Computed values

Task: estimate the Boltzmann equation in r2SCAN result for NaInSn2 in P212121.
Answer: fraction of the phonon thermal conductivity carried by interband tunneling at 300 K (r2SCAN BTE) 15.58 %, maximum-to-minimum directional phonon thermal conductivity ratio at 300 K from the r²SCAN functional 1.42, lattice thermal conductivity along the least conductive direction at 300 K (r2SCAN) 0.74 W/m-K, r2SCAN average phonon linewidth-to-frequency ratio at 300 K 4.2 % and average lattice thermal conductivity at 300 K from the Boltzmann transport equation with r2SCAN 0.85 W/m-K

Q: What does Boltzmann equation in r2SCAN give for Sr3Ga3NbSi2O14 in P321?
A: The fraction of the phonon thermal conductivity carried by interband tunneling at 300 K (r2SCAN BTE) is 26.85 %, the lattice thermal conductivity anisotropy ratio κ_max/κ_min at 300 K (BTE, r2SCAN) is 1.58, the lattice thermal conductivity along the least conductive direction at 300 K (r2SCAN) is 1.59 W/m-K, the mean relative phonon linewidth at 300 K (BTE, r2SCAN) is 2.93 % and the average lattice thermal conductivity at 300 K from the Boltzmann transport equation with r2SCAN is 1.89 W/m-K.

Q: What does Boltzmann equation in r2SCAN+rVV10 give for Ba4Se3Br in I4/mmm?
A: The fraction of the phonon thermal conductivity carried by interband tunneling at 300 K (r2SCAN BTE) is 2.00 % and the mean relative phonon linewidth at 300 K (BTE, r2SCAN) is 1.10 %.

Task: estimate the Boltzmann equation in r2SCAN result for Lu2MoO6 in C2/c.
Answer: fraction of the phonon thermal conductivity carried by interband tunneling at 300 K (r2SCAN BTE) 21.24 %, lattice thermal conductivity anisotropy ratio κ_max/κ_min at 300 K (BTE, r2SCAN) 1.48, lattice thermal conductivity along the least conductive direction at 300 K (BTE, r2SCAN) 2.22 W/m-K, mean relative phonon linewidth at 300 K (BTE, r2SCAN) 2.58 % and κl,avg at T = 300 K (r²SCAN) 2.64 W/m-K

Task: estimate the Boltzmann equation in r2SCAN+rVV10 result for zincblende AlSb.
Answer: fraction of the phonon thermal conductivity carried by interband tunneling at 300 K (r2SCAN BTE) 0.56 %, lattice thermal conductivity anisotropy ratio κ_max/κ_min at 300 K (BTE, r2SCAN) 1.00, lattice thermal conductivity along the least conductive direction at 300 K (BTE, r2SCAN) 56.30 W/m-K, mean relative phonon linewidth at 300 K (BTE, r2SCAN) 0.18 % and average lattice thermal conductivity at 300 K (r2SCAN+rVV10) 56.3 W/m-K
In experiments on it, the thermal conductivity is 0.56 W/(cm K) (zincblende, polycrystal, 300 K, large grain).

Task: estimate the Boltzmann equation in r2SCAN result for SrB2O4 in Pbcn.
Answer: fraction of the phonon thermal conductivity carried by interband tunneling at 300 K (r2SCAN BTE) 6.82 %, lattice thermal conductivity anisotropy ratio κ_max/κ_min at 300 K (BTE, r2SCAN) 4.44, lattice thermal conductivity along the least conductive direction at 300 K (r2SCAN) 2.11 W/m-K, mean relative phonon linewidth at 300 K (BTE, r2SCAN) 4.03 % and average lattice thermal conductivity at 300 K from the Boltzmann transport equation with r2SCAN 4.64 W/m-K

Q: What does Boltzmann equation in r2SCAN+rVV10 give for SrIn2Se4 in Fddd?
A: The fraction of the phonon thermal conductivity carried by interband tunneling at 300 K (r2SCAN BTE) is 16.11 %, the ratio of the largest to the smallest principal lattice thermal conductivity at 300 K in r2SCAN with van der Waals interactions is 1.59, the lattice thermal conductivity along the least conductive direction at 300 K (dispersion-corrected r2SCAN) is 1.07 W/m-K, the mean relative phonon linewidth at 300 K (dispersion-corrected r2SCAN) is 1.8 % and the average lattice thermal conductivity at 300 K from the Boltzmann transport equation with r2SCAN is 1.33 W/m-K.

Task: estimate the Boltzmann equation in r2SCAN result for Ga2SiTe in I-42d.
Answer: fraction of the phonon thermal conductivity carried by interband tunneling at 300 K (r2SCAN BTE) 1.00 %, lattice thermal conductivity anisotropy ratio κ_max/κ_min at 300 K (BTE, r2SCAN) 1.12, lattice thermal conductivity along the least conductive direction at 300 K (r2SCAN) 10.9 W/m-K, mean relative phonon linewidth at 300 K (BTE, r2SCAN) 0.60 % and average lattice thermal conductivity at 300 K from the Boltzmann transport equation with r2SCAN 11.79 W/m-K

Q: What does Boltzmann equation in r2SCAN+rVV10 give for MgSn2O5 in Cmcm?
A: The fraction of the phonon thermal conductivity carried by interband tunneling at 300 K (r2SCAN BTE) is 3.20 %, the lattice thermal conductivity anisotropy ratio κ_max/κ_min at 300 K (BTE, r2SCAN) is 1.17, the lattice thermal conductivity along the least conductive direction at 300 K (BTE, r2SCAN) is 9.87 W/m-K, the mean relative phonon linewidth at 300 K (BTE, r2SCAN) is 2.25 % and the average lattice thermal conductivity at 300 K (r2SCAN+rVV10) is 10.85 W/m-K.

Task: estimate the Boltzmann equation in r2SCAN result for zincblende CdS in F-43m.
Answer: fraction of the phonon thermal conductivity carried by interband tunneling at 300 K (r2SCAN BTE) 0.69 %, lattice thermal conductivity anisotropy ratio κ_max/κ_min at 300 K (BTE, r2SCAN) 1.00, lattice thermal conductivity along the least conductive direction at 300 K (BTE, r2SCAN) 15.21 W/m-K, mean relative phonon linewidth at 300 K (BTE, r2SCAN) 0.80 % and average lattice thermal conductivity at 300 K from the Boltzmann transport equation with r2SCAN 15.21 W/m-K
As measured, CdS (hexagonal, P63mc) has a thermal conductivity of 15.9 W/(m K) (single crystal, 298 K).

Task: estimate the Boltzmann equation in r2SCAN+rVV10 result for orthorhombic SiSe2 in Ibam.
Answer: fraction of the phonon thermal conductivity carried by interband tunneling at 300 K (r2SCAN BTE) 2.45 %, lattice thermal conductivity anisotropy ratio κ_max/κ_min at 300 K (BTE, r2SCAN) 21.31, lattice thermal conductivity along the least conductive direction at 300 K (BTE, r2SCAN) 0.71 W/m-K, mean relative phonon linewidth at 300 K (BTE, r2SCAN) 1.75 %, average lattice thermal conductivity at 300 K from the Boltzmann transport equation with r2SCAN 5.55 W/m-K and average lattice thermal conductivity at 300 K for a grain size of 20 nm (r2SCAN+rVV10) 2.78 W/m-K

Q: What does Boltzmann equation in r2SCAN give for double perovskite Ca2ScSbO6?
A: The fraction of the phonon thermal conductivity carried by interband tunneling at 300 K (r2SCAN BTE) is 7.75 %, the maximum-to-minimum directional phonon thermal conductivity ratio at 300 K from the r²SCAN functional is 1.11, the lattice thermal conductivity along the least conductive direction at 300 K (r2SCAN) is 6.68 W/m-K, the r2SCAN average phonon linewidth-to-frequency ratio at 300 K is 1.8 % and the average lattice thermal conductivity at 300 K from the Boltzmann transport equation with r2SCAN is 6.93 W/m-K.